r2SCAN+rVV10 run on La6TeBr8 (R-3) finished: visible light transmittance of a 10 nm film = 55 %, width of the photon-energy range with hyperbolic dispersion = 0.94 eV, mean imaginary dielectric constant ε₂ due to interband transitions at wavelengths of 800 to 2500 nm = 8.3
r2SCAN run on BaZr3N4 (P63/mmc) finished: visible light transmittance of a 10 nm film = 86 %, width of the photon-energy range with hyperbolic dispersion = 0.00 eV, mean imaginary dielectric constant ε₂ due to interband transitions at wavelengths of 800 to 2500 nm = 15
r2SCAN run on Ti4CN3 (P2/c) finished: visible light transmittance of a 10 nm film = 70 %, width of the photon-energy range with hyperbolic dispersion = 0.00 eV, mean imaginary dielectric constant ε₂ due to interband transitions at wavelengths of 800 to 2500 nm = 32
r2SCAN+rVV10 run on Ag3SF6 (Cmc21) finished: visible light transmittance of a 10 nm film = 76 %, width of the photon-energy range with hyperbolic dispersion = 1.27 eV, mean imaginary dielectric constant ε₂ due to interband transitions at wavelengths of 800 to 2500 nm = 0.00